DFT results

Within GGA-PBE, BiMnO3 in P4mm is found to have a density of electronic states g(E) within roughly 0.2 eV on either side of the Fermi level of 0.153 states/eV per atom, a spin polarisation in the vicinity of the Fermi level of 81.85 % and a max. atomic spin moment ms of 3.203 μ_B. In the lab, BiMnO3 (monoclinic perovskite, C2) shows an ordered moment of 3.2 μB (for Mn, 20 K, neutron powder diffraction).